Cu$_{3}$Al (space group Pmmn), 0.2 atomic percent excess copper, in the setting with a shorter than b by RPBE + transition-state theory with r²SCAN vibrations (remark: the same calculation in r2SCAN missed its lab check on diffusion in compounds; leaves out a mechanism that could be faster; a lower path may exist) -> Arrhenius activation energy at 300 °C of the net-transport (not tracer) diffusivity of Cu (along a) 1.68 eV, log10 of the net-transport (not tracer) diffusivity of Cu in cm²/s at 100 °C (along a) -23.8, log10 of the net-transport (not tracer) diffusivity of Cu in cm²/s at 300 °C (along a) -15.8, log10 of the net-transport (not tracer) diffusivity of Cu in cm²/s at 400 °C (along a) -13.6
CuAl (space group C2/m), stoichiometric composition, β = 125° by RPBE + transition-state theory with r²SCAN vibrations (remark: the same calculation in r2SCAN missed its lab check on diffusion in compounds; leaves out a mechanism that could be faster; a lower path may exist) -> Arrhenius activation energy at 300 °C of the net-transport (not tracer) diffusivity of Cu (along c) 1.46 eV, log10 of the net-transport (not tracer) diffusivity of Cu in cm²/s at 100 °C (along c) -21.1, log10 of the net-transport (not tracer) diffusivity of Cu in cm²/s at 300 °C (along c) -14.2, log10 of the net-transport (not tracer) diffusivity of Cu in cm²/s at 400 °C (along c) -12.3
Cu$_{2}$Al$_{3}$ (space group P$\bar{3}$m1), 0.2 at.% Al-rich by r²SCAN + transition-state theory with r²SCAN vibrations (remark: this method missed its lab check on diffusion in compounds; a lower path may exist) -> Arrhenius activation energy at 300 °C of the net-transport (not tracer) diffusivity of Cu (along c) 1.48 eV, log10 of the net-transport (not tracer) diffusivity of Cu in cm²/s at 100 °C (along c) -21.9, log10 of the net-transport (not tracer) diffusivity of Cu in cm²/s at 300 °C (along c) -15.1, log10 of the net-transport (not tracer) diffusivity of Cu in cm²/s at 400 °C (along c) -13.1, prefactor of the net-transport (not tracer) diffusivity of Cu (along c) 0.009 cm²/s, activation volume of the net-transport (not tracer) diffusivity of Cu (along c) 1.06 atomic volumes
CuAl$_{2}$ (space group I4/mcm), 0.2 at.% Al-rich by RPBE + transition-state theory with r²SCAN vibrations (remark: the same calculation in r2SCAN missed its lab check on diffusion in compounds; a lower path may exist) -> Arrhenius activation energy at 300 °C of the net-transport (not tracer) diffusivity of Cu (along c) 1.08 eV, log10 of the net-transport (not tracer) diffusivity of Cu in cm²/s at 100 °C (along c) -17.0, log10 of the net-transport (not tracer) diffusivity of Cu in cm²/s at 300 °C (along c) -11.9, log10 of the net-transport (not tracer) diffusivity of Cu in cm²/s at 400 °C (along c) -10.5